Calculated properties

## Ca2AuB (R3m)
PBEsol results
energy of formation: -0.15 eV/atom

## SnHg5Se5Te (P3m1)
HISS results
calculated band gap: 0.00 eV

## HfTaGe (Ima2)
HSE06 results
energy of formation: -0.57 eV/atom

## LaZnGa3 (I-4m2)
HSE06 results
density of states within about 0.2 eV of the Fermi level: 0.215 states/eV per atom